Computed values

r2SCAN+rVV10 gives L1₁-ordered PtCu a ΔE_f of -0.18 eV per atom.

DD-r2SCANH predicts that Ca(N3)2 in Fddd has a smallest vertical gap relative to the band gap E_g, both from DD-r2SCANH of 0.00 eV.

Meep, on r2SCAN with the gap of HSE06 gives orthorhombic BaSrPb2O6 in Pmc21, orthorhombic an efficiency of one zone of a flat lens at a wavelength of 633 nm of 16.2 %.

r2SCAN+rVV10 predicts that Ge3Te4 in R-3m has a thermal-conductivity-weighted median phonon mean free path at room temperature from r2SCAN BTE calculations of 10.6 nm and a relative weight of four-phonon processes in the scattering of heat-conducting phonons at room temperature (r2SCAN Boltzmann transport) of 9.8 %.

r2SCAN predicts that the (1 2 1) facet of orthorhombic CeV2O5 in Pbam, orthorhombic has a WF of 3.88 eV.

HSE06 predicts that orthorhombic In4AsP3 in Amm2, orthorhombic has a computed minimum direct band gap of 1.04 eV and a computed band gap in the presence of spin-orbit coupling of 0.98 eV.

r2SCAN+rVV10 predicts that BaTe3 in P-421m has a net magnetization of 0.00 μB/atom.

G0W0 from r2SCAN predicts that A15 Mo3Ir has an excited-electron lifetime at 2 eV from one-shot GW of 6.6 fs, an electron IMFP at 2 eV (G0W0) of 2.5 nm, an electron IMFP at 5 eV (G0W0) of 1.1 nm, a τ_h at 2 eV (G₀W₀) of 7.9 fs and a hot-hole inelastic mean free path λ_h at 2 eV from one-shot GW of 2.4 nm.

r2SCAN, with independent particles predicts that hexagonal GdCdSn in P-62m, hexagonal has a film k at 365 nm of 3.12 and a n_film(365 nm) of 2.43.

PBEsol gives tetragonal LaNiBN in P4/nmm, tetragonal an electrical resistivity at 300 K of 23.2 uOhm cm.

r2SCAN gives TiNbB2 in Amm2 an electrical resistivity at 300 K of 13.6 uOhm cm.

r2SCAN predicts that the (0 0 1) facet of orthorhombic Sc6SbSe4 in Cmcm, orthorhombic has a WF of 2.51 eV.